With r2SCAN+rVV10 with HSE06 band edges, we obtain for In-site Mn in HgIn4As4Se [R3m] (site 3a at 0 0 0.6, in the growth that favours it most) a formation energy for EF in the middle of the band gap of 1.18 eV.

Calculations on Ti4CrSb2 [I4/mcm] with DFT (r2SCAN) yield a mean spins by Hirshfeld partitioning (Cr) of 0.81 μB.

Calculations on CoVTe2 [Cmce] with hybrid DFT (HSE06) yield a calculated VBM–CBM gap of 0.34 eV.

Calculations on U2PtAl3 [P63/mmc] with DFT (r2SCAN) yield a principal EFG component Vzz at the Pt site of 3.82 ×10²¹ V/m² and an EFG asymmetry parameter η at the Pt site of 0.00.

Calculations on body-centered cubic W(100) on a TaN(10-10) [P-6m2] substrate with r2SCAN+rVV10 (remark: the work of separation and contact potential missed their lab checks) yield an interfacial contact potential of -1.04 eV.

Calculations on CoS2O6F2 [P-3] (at 300 K) with r2SCAN+U+rVV10 yield a lattice thermal conductivity κL of an individual 100 nm crystallite along the a axis of 2.7 W m-1 K-1, a lattice thermal conductivity κL of an individual 100 nm crystallite along the b axis of 2.7 W m-1 K-1 and a lattice thermal conductivity along the c axis within a single 100 nm grain of 0.76 W m-1 K-1.

Calculations on Ba8Au4Zn [C2/m] with DFT (r2SCAN) yield a D(EF) with spin-orbit interaction of 0.77 per eV per atom.

Calculations on Hf-site Al in ordered Hf0.5Ti0.5O2 [P-1] (in the growth that favours it most) with r2SCAN with HSE06 band edges yield a defect formation energy ΔHD,q (q = +3, EF = EV) of 0.03 eV, a defect formation energy ΔHD,q (q = +2, EF = EV) of 0.09 eV, a defect formation energy ΔHD,q (q = +1, EF = EV) of 0.94 eV, a defect formation energy ΔHD,q (q = 0, EF = EV) of 2.53 eV and a defect formation energy ΔHD,q (q = -1, EF = EV) of 3.44 eV.

With DFT (r2SCAN), we obtain for YIrH3 [Cmcm] a principal EFG component Vzz at the Ir site of 21.1 ×10²¹ V/m², an EFG asymmetry parameter η at the Ir site of 0.03, an absolute value of the nuclear quadrupole coupling constant of iridium of 417 MHz and an Ir NQR frequency ν_NQR (highest line) of 208 MHz.

Calculations on conduction electrons in Sn2Sb2Te4S [P-3m1] with r2SCAN + SOC (remark: The undoped crystal's own electrons and holes change the coefficient by 10 μV/K or more up to 10¹⁸ per cm³ at 300 K, up to 10¹⁹ at 600 K and up to 10²⁰ at 900 K, and the second set's often at heavier doping and lower temperature too. Those values, of which some even have their sign reversed, hang on the gap, and on giving electrons and holes the same relaxation time. r2SCAN usually makes a gap too narrow. HSE06 gives these bands a gap of 0.11 eV) yield a maximum PF/τ at room temperature of 18 ×10¹⁰ W/(m K² s), a maximum PF/τ at 600 K of 54 ×10¹⁰ W/(m K² s) and a maximum PF/τ at 900 K of 89 ×10¹⁰ W/(m K² s).

Calculations on Hf2Ru3Sb2 [R3m] with HSE06 + SOC yield an intrinsic conductivity per unit relaxation time (σ/τ) at T = 600 K of 0.00083 ×10¹⁸ per Ω m s and an intrinsic conductivity per unit relaxation time (σ/τ) at T = 900 K of 0.046 ×10¹⁸ per Ω m s.

With HSE06 + SOC, we obtain for Ti3Pt4Sb4 [I-42m] an undoped Seebeck coefficient at 600 K of 174 μV/K and an undoped Seebeck coefficient at 900 K of 108 μV/K.

Calculations on sodium hexanitroiridate(III) [R-3m] with DFT (r2SCAN) yield a principal EFG component Vzz at the Ir site of -0.96 ×10²¹ V/m², an EFG asymmetry parameter η at the Ir site of 0.00, an absolute value of the nuclear quadrupole coupling constant of iridium of 18.9 MHz, an Ir NQR frequency ν_NQR (highest line) of 9.47 MHz and an EFG asymmetry parameter η at the N site of 0.23.

With DFT (r2SCAN), we obtain for Ca3Ge [Cmcm] a ρλ along the worst axis of 224 ×10⁻¹⁶ Ω m² and a spin polarization of the current of 93 %.

Calculations on the 193Ir nuclear gamma resonance (NGR) spectrum of BaIrZnIn2 [P4/mmm] with DFT (r2SCAN) yield a quadrupole splitting (QS) at the Ir site of -0.61 mm/s, a principal EFG component Vzz at the Ir site of -3.93 ×10²¹ V/m² and an EFG asymmetry parameter η at the Ir site of 0.00.

Calculations on free holes in ScAl3C3 [P63/mmc] with HSE06 + SOC yield a thermoelectric power (TEP) at 900 K with doping of 1e+18 per cubic centimetre of 229 μV/K, a thermoelectric power (TEP) at 900 K with doping of 1e+19 per cubic centimetre of 358 μV/K and a thermoelectric power (TEP) at 900 K with doping of 1e+20 per cubic centimetre of 183 μV/K.

Calculations on Ba-site Mn in Ba3P2Se8 [P21/c] (site 4e at 0.42 0.52 0.33, in the growth that favours it most) with r2SCAN+rVV10 with HSE06 band edges yield a formation energy for EF in the middle of the band gap of 1.89 eV.

Calculations on an interstitial B atom in glassy Nb2O5 (mean over sites) with hybrid DFT (HSE06) (remark: this method missed its lab check; a learned potential made the glass; only 1 of 6 sites gave a value) yield a vertical (Franck–Condon) +1 → +2 transition level above the VBM of 2.54 eV and a vertical (Franck–Condon) +1 → +2 transition level below the CBM of 1.76 eV.

With DFT (r2SCAN), we obtain for HfIrGa [P-62m] a T_Curie of 37 K.

Calculations on V2Pd9Al [P4/mmm] with r2SCAN + SOC yield a m_orb(V) for M ∥ c of 0.001 Bohr magnetons and an orbital magnetic moment of vanadium with spins along the a axis of 0.005 Bohr magnetons.

With DFT (r2SCAN), we obtain for Nb on Hf's site next to interstitial O in monoclinic HfO2 [P21/c] an E_bind for Nb_Hf^{•} + O_i^{••} → (Nb_Hf–O_i)^{•••} (positive = bound) of -0.39 eV, an E_bind for Nb_Hf^{•} + O_i^{•} → (Nb_Hf–O_i)^{••} (positive = bound) of -0.21 eV, an E_bind for Nb_Hf^{•} + O_i′′ → (Nb_Hf–O_i)′ (positive = bound) of 0.66 eV and an E_bind for Nb_Hf^{×} + O_i′′ → (Nb_Hf–O_i)′′ (positive = bound) of 0.21 eV.

Calculations on I-42d AgGaSe2(101) on I-42d MgGeAs2(101), fit 2 with r2SCAN+rVV10 (remark: this method missed its lab check) yield a ΔEv (film relative to the substrate) of -0.08 eV.

With HSE06 + SOC, we obtain for free holes in CuGaSiSe4 [I-4] a thermoelectric power (TEP) at 600 K with doping of 1e+18 per cubic centimetre of 732 μV/K, a thermoelectric power (TEP) at 600 K with doping of 1e+19 per cubic centimetre of 534 μV/K, a thermoelectric power (TEP) at 600 K with doping of 1e+20 per cubic centimetre of 343 μV/K and a thermoelectric power (TEP) at 600 K with doping of 1e+21 per cubic centimetre of 169 μV/K.

With HSE06 + SOC, we obtain for Ba3Mg2Sb4 [C2/m] an undoped Seebeck coefficient at room temperature in the density-of-states scattering model of -1 μV/K.

Calculations on CsAgIrCl6 [P312] with DFT (r2SCAN) yield a T_Curie of 66 K, a TMF of 120 K, a Curie–Weiss temperature of 120 K, a Dsw of 215 meV Å² and an A_exch of 0.31 pJ/m.

With r2SCAN+U+rVV10, we obtain for Rb2Fe2I7 [Cm] a calculated VBM–CBM gap of 1.45 eV.

Calculations on Ga-site vanadium in Ga3O3(PO4) [R3m] (in the growth that favours it most) with r2SCAN with HSE06 band edges yield a defect formation energy ΔHD,q (q = 0, EF = EV) of 0.26 eV.

With r2SCAN+U, we obtain for CoV5O12 [P1] an rms atomic displacement of cobalt per Cartesian direction at 298 K of 0.087 Å, an rms atomic displacement of vanadium per Cartesian direction at 298 K of 0.085 Å and an rms atomic displacement of oxygen per Cartesian direction at 298 K of 0.116 Å.

With r2SCAN+rVV10 shifted to the HSE06 gap, we obtain for Na3Pu2Cl8 [C2/m] a theoretical maximum power conversion efficiency of a 0.5 μm thick solar cell from direct absorption of 10.0 %.

Calculations on HgSnI2 [R3m] with r2SCAN+rVV10 yield a principal EFG component Vzz at the Hg site of -1.99 ×10²¹ V/m², an EFG asymmetry parameter η at the Hg site of 0.00, an absolute value of the nuclear quadrupole coupling constant of mercury of 18.6 MHz and a Hg NQR frequency ν_NQR (highest line) of 9.32 MHz.

Calculations on electrons in Sr2SnS3F2 [Pnma] with HSE06 + SOC yield a maximum PF/τ at room temperature of 3.2 ×10¹⁰ W/(m K² s), a maximum PF/τ at 600 K of 8.3 ×10¹⁰ W/(m K² s) and a maximum PF/τ at 900 K of 13 ×10¹⁰ W/(m K² s).

With r2SCAN + SOC, we obtain for Hf3Fe8Zn [R3m] a magnetocrystalline anisotropy constant of 0.16 MJ/m³, a magnetocrystalline anisotropy (MCA) of 0.021 meV per magnetic atom, an anisotropy field of 0.37 T and a BH_max limit of 206 kJ/m³.